HSE run on CsRb2InBrCl3 in Pm (remark: doubtful: the cell and its end members may not have kept one structure) finished: ΔH_mix relative to CsRb2InBr4 (P2/m) and CsRb2InCl4 (P2/m) = 4.864 meV per atom